DFT results

[DFT-LDA] MgZn5O6 (No. 156): enthalpy of formation = -1.94 eV/atom
[GGA-PBE] YHfZr2 (No. 156): enthalpy of formation = 0.07 eV/atom
[GGA-PBE] IrNi5Cu2Al8 (No. 65) (remark: doubtful: it includes the strain energy of another functional's geometry): enthalpy of formation = -0.56 eV/atom
[DFT-LDA] ordered Sn0.25Si0.75O2 (No. 156) (remark: doubtful: it includes the strain energy of another functional's geometry): enthalpy of formation = -2.57 eV/atom
[GGA-PBE] Sn2GeSiO8 (No. 82) (remark: doubtful: it includes the strain energy of another functional's geometry): enthalpy of formation = -1.73 eV/atom
[DFT-LDA] Sn2Zn2Se3Te (No. 123): enthalpy of formation = -0.27 eV/atom
[GGA-PBEsol] ZnGaAlO4 (No. 74): enthalpy of formation = -2.27 eV/atom
[PET-OMAD-S (machine-learned potential)] Ag3Cu3Sn2 (No. 6): enthalpy of formation = 0.02 eV/atom
[WC] BaSrNb2O6 (No. 123) (remark: doubtful: it includes the strain energy of another functional's geometry): enthalpy of formation = -2.94 eV/atom
[r²SCAN] Ge2TeS (P4/mmm): enthalpy of formation = 0.03 eV/atom
[PBE+U] Eu2Mo2Ni15 (No. 166): enthalpy of formation = -0.06 eV/atom
[PBE+D3(BJ)] Zn2N (No. 166): enthalpy of formation = 0.36 eV/atom
[rev-vdW-DF2] hexagonal indium nitride: enthalpy of formation = -0.02 eV/atom; vs experimental value: formation enthalpy = -4.8 kcal/mol (298 K)
[MACE-MPA-0 (machine-learned potential)] rock-salt ScN (Fm-3m): enthalpy of formation = -1.96 eV/atom; vs experimental value: formation enthalpy = -284.5 kJ/mol (single crystal, 298 K)
[PBE+U] MnFe4O7 (No. 15): enthalpy of formation = -1.70 eV/atom
[vdW-DF2] Hf3Si4N7 (No. 71) (remark: doubtful: it includes the strain energy of another functional's geometry): enthalpy of formation = -0.39 eV/atom
[DFT-LDA] Ge2S3Se (P3m1): enthalpy of formation = -0.40 eV/atom
[SevenNet-l3i5 (machine-learned potential)] BaAl2TiO6 (R32): enthalpy of formation = -2.66 eV/atom
[GGA-PBE] ordered GaP0.6As0.4 (No. 160): enthalpy of formation = -0.38 eV/atom
[GGA-PBE] ZrTiO2S2 (No. 65): enthalpy of formation = -2.08 eV/atom
[PBE+U] Fe2Tl2F7 (No. 74): enthalpy of formation = -2.44 eV/atom
[GGA-PBE] Co2CuIn (No. 156): enthalpy of formation = 0.37 eV/atom
[GGA-PBE] beta-Ge3N4 (P63/m), started as P63/m (remark: doubtful: it includes the strain energy of another functional's geometry): enthalpy of formation = 0.04 eV/atom; vs experimental value: Ge3N4 (phase not stated): formation enthalpy = -15.7 kcal/mol, or -0.0973 eV/atom (298 K)
[GGA-PBE] Ti4NbN5 (No. 166) (remark: doubtful: it includes the strain energy of another functional's geometry): enthalpy of formation = -1.56 eV/atom
[GGA-PBE] CaMgAsI (Pmm2): enthalpy of formation = -0.92 eV/atom
[GGA-PBE] Co2RuPtCu4 (No. 99): enthalpy of formation = 0.08 eV/atom
[SCAN] InBe4Au3 (No. 146) (remark: doubtful: it includes the strain energy of another functional's geometry): enthalpy of formation = -0.16 eV/atom
[DFT-LDA] HfTiSe4 (Pc) (remark: doubtful: it includes the strain energy of another functional's geometry): enthalpy of formation = -1.07 eV/atom
[MACE-MPA-0 (machine-learned potential)] gadolinium scandate (GdScO3) (No. 25): enthalpy of formation = -3.37 eV/atom
[DFT-LDA] ordered Si0.5Sn0.5 (No. 186): enthalpy of formation = 0.15 eV/atom
[GGA-PBEsol] MoSn3S8 (No. 166): enthalpy of formation = -0.41 eV/atom
[GGA-PBEsol] ordered InP0.5Sb0.5 (No. 160): enthalpy of formation = -0.08 eV/atom